Simulation summary

Compound, Symmetry, System, Method, Remark, Result, observed
Cr1 K3 Mo2 O6, C2/m, -, vdW-DF-C09, not the ground state, density of states within about 0.4 eV of the Fermi level 0.222 states/eV per atom; spin polarisation near the Fermi level 4.59 %; largest spin moment on one atom 2.519 μB, -
Mg3 Mn3 Se4 Te2, P3m1, +1% equibiaxial strain in (0001), DFT (r2SCAN), not the ground state, "largest spin moment on one atom 4.546 μB; energy relative to the unstrained cell 1.372 meV/atom; mean in-plane stress, positive in tension 0.777 GPa", -
WNi3, I4/mmm, -, DFT (r2SCAN), -, "density of states within about 0.2 eV of the Fermi level 0.645 states/eV per atom; mean Fermi velocity 3.269 10⁵ m/s; Drude plasma energy (mean over directions) 4.312 eV; Drude plasma energy (in the basal plane) 4.954 eV; Drude plasma energy (along c) 2.586 eV; resistivity times mean free path, ρλ (mean over directions) 9.898 10⁻¹⁶ Ω m²", -
N1 O1 Zr3, R-3, -, BLYP, -, computed band gap 0.0 eV, -
F1 K2 O2 Rh1, P-3m1, -, r2SCAN+D3(BJ), -, electron effective mass 4.02 m_e, -
Ge1 Li2 Se2 Te1, Imm2, +3% equibiaxial strain in (001), DFT (PBEsol), doubtful, static dielectric constant 10, -
N1 O2, P-1, P = 4 GPa, HSE06+D3, -, lattice constant a 3.775 Å; lattice constant b 3.736 Å; lattice constant c 4.878 Å; density 2.329 g/cm³; mean distance to the nearest neighbour 1.187 Å; shortest distance from O to its first shell of neighbours 1.186 Å, "N1 O2 (solid, Im-3) at ambient pressure: density = 1.979 g/cm³ (78 K)"
Nb3 Rh1, Pm-3n, +1% uniaxial deformation along [110], PET-OMat-S (machine-learned potential), -, "energy relative to the unstrained cell 1.172 meV/atom; uniaxial stress, positive in tension 2.157 GPa", -